First-principles data

Within r²SCAN ΔSCF on r²SCAN+rVV10 geometries, a surface Ga atom (bonded to 3 N, and to F of the adsorbate; 0.1 Å below the adsorbate-free surface's top heavy atom; Ga-N 1.83 to 1.93 Å, Ga-adsorbate F 1.98 Å) beside intact adsorbed WF6 on clean (101̄0) surface of GaN (surface concentration Γ = 1.01 nm⁻²) (remark: its lab check passed, but had no case like this; partly dissociated, with a bond stretched by over 18%) is found to have a Ga 2p3/2 core-level shift with respect to the substrate line of 0.52 eV, an initial-state Ga 2p3/2 chemical shift referenced to the substrate signal of 0.22 eV and a final-state term of ΔE_B(Ga 2p3/2) relative to the substrate peak of 0.30 eV. A surface Ga atom (bonded to 4 O, and to 2 O of the adsorbate; 1.9 Å below the adsorbate-free surface's top heavy atom) beside the adsorbed product of the step OH* + AcOH → OAc* + H2O on hydroxylated β-Ga₂O₃(010) surface with 5.8 terminal and 5.8 bridging OH groups per nm² (surface concentration Γ = 0.73 nm⁻²) was studied in r²SCAN ΔSCF on r²SCAN+rVV10 geometries (remark: its lab check passed, but had no case like this; the product may have lower forms), where its Ga 2p3/2 core-level shift with respect to the substrate line equals 0.06 eV, its initial-state Ga 2p3/2 chemical shift referenced to the substrate signal equals -0.13 eV and its final-state term of ΔE_B(Ga 2p3/2) relative to the substrate peak equals 0.19 eV. Within HSE06 ΔSCF on r²SCAN+rVV10 geometries, a Ga atom (in C2H6Ga; bonded to 2 C, and to 2 O of the surface) of the adsorbed product of the step O-H* + GaMe3 → O-GaMe2* + CH4 on hydroxylated wurtzite ZnO(10-10), with 3.0 terminal OH, 3.0 bridging OH and 3.0 H2O per nm² (coverage 0.75 per nm²) (remark: not checked against measurements; the product may have lower forms) is found to have a shift in gallium 2p3/2 core-electron binding energy (ΔCEBE) from Ga bonded to 3 C in the free Ga(CH₃)₃ molecule of -1.31 eV. Within PBEsol ΔSCF on r²SCAN+rVV10 geometries, a surface Ga atom (bonded to 3 As, and to O of the adsorbate; 0.6 Å below the adsorbate-free surface's top heavy atom) beside intact adsorbed MeOH on bare In0.5Ga0.5As(110) (coverage 0.69 per nm²) (remark: its lab check passed, but had no case like this; the alloy is an ordered stand-in) is found to have a Ga 2p3/2 core-level shift with respect to the substrate line of 0.13 eV. A surface Ga atom (bonded to 3 As, and to As of the adsorbate; 0.5 Å below the adsorbate-free surface's top heavy atom) beside intact adsorbed AsH3 on clean (110) surface of GaAs (surface concentration Γ = 0.74 nm⁻²) was studied in r²SCAN ΔSCF on r²SCAN+rVV10 geometries (remark: its lab check passed, but had no case like this), where its Ga 2p3/2 core-level shift with respect to the substrate line equals 0.17 eV, its initial-state Ga 2p3/2 chemical shift referenced to the substrate signal equals -0.04 eV and its final-state term of ΔE_B(Ga 2p3/2) relative to the substrate peak equals 0.21 eV. A Ga atom (in C2H6Ga; bonded to 2 C, and to Si of the surface) of reacted GaMe3 (split into C2H6Ga (on Si) and CH3 (on Si)) on bare Si(111), with adatoms and rest atoms (2×2) (coverage 0.65 per nm²) was studied in HSE06 ΔSCF on r²SCAN+rVV10 geometries (remark: not checked against measurements; the real surface's full reconstruction is left out; other products may be lower), where its shift in gallium 2p3/2 core-electron binding energy (ΔCEBE) from Ga bonded to 3 C in the free Ga(CH₃)₃ molecule equals -1.11 eV. Within HSE06 ΔSCF on r²SCAN+rVV10 geometries, a Ga atom (bonded to 3 C, and to N of the surface) of intact adsorbed GaMe3 on NH₂- and NH-covered beta-phase Si₃N₄(101̄0) (4.5 and 4.5 per nm², respectively) (surface concentration Γ = 0.76 nm⁻²) (remark: not checked against measurements) is found to have a shift in gallium 2p3/2 core-electron binding energy (ΔCEBE) from Ga bonded to 3 C in the free Ga(CH₃)₃ molecule of -2.75 eV. Within r²SCAN ΔSCF on r²SCAN+rVV10 geometries, a surface Ga atom (bonded to 4 O, and to N of the adsorbate; 1.0 Å below the adsorbate-free surface's top heavy atom) beside the adsorbed product of the step O-Zr(NMe2)3* + H2O → O-Zr(NMe2)2(OH)* + HNMe2 (earlier: Zr(NMe2)4 binds at O-H and loses NMe2 as HNMe2) on a-InGaZnO₄ with OH coverage of 6.9 nm⁻² (surface concentration Γ = 0.86 nm⁻²) (remark: its lab check passed, but had no case like this; one small patch, and a learned potential made the glass; the surface is metastable, as it has a lower form; the product may have lower forms) is found to have a Ga 2p3/2 core-level shift with respect to the substrate line of 0.06 eV, an initial-state Ga 2p3/2 chemical shift referenced to the substrate signal of -0.15 eV and a final-state term of ΔE_B(Ga 2p3/2) relative to the substrate peak of 0.21 eV. A Ga atom (bonded to 3 C, and to O of the surface) of intact adsorbed GaMe3 on bare (1̄11) surface of monoclinic ZrO₂ (surface concentration Γ = 0.75 nm⁻²) was studied in PBEsol ΔSCF on r²SCAN+rVV10 geometries (remark: not checked against measurements), where its shift in gallium 2p3/2 core-electron binding energy (ΔCEBE) from Ga bonded to 3 C in the free Ga(CH₃)₃ molecule equals -1.64 eV. Within HSE06 ΔSCF on r²SCAN+rVV10 geometries, a Ga atom (in C2H6Ga; bonded to 2 C, and to 2 Cl of the surface) of reacted GaMe3 (split into C2H6ClGa (with Cl from the slab, on Cl) and CH3 (on Ge)) on Si0.5Ge0.5(100)-(2×1), with one Cl on each dimer atom (coverage 0.82 per nm²) (remark: not checked against measurements; one random arrangement of the alloy; other products may be lower) is found to have a shift in gallium 2p3/2 core-electron binding energy (ΔCEBE) from Ga bonded to 3 C in the free Ga(CH₃)₃ molecule of -0.11 eV. Within HSE06 ΔSCF on r²SCAN+rVV10 geometries, a Ga atom (bonded to 3 C, and to N of the surface) of intact adsorbed GaMe3 on AlN(101̄0) fully covered with Al-NH₂ and N-H groups (one NH₂ per top Al, one H per top N) (surface concentration Γ = 1.08 nm⁻²) (remark: not checked against measurements) is found to have a shift in gallium 2p3/2 core-electron binding energy (ΔCEBE) from Ga bonded to 3 C in the free Ga(CH₃)₃ molecule of -2.94 eV.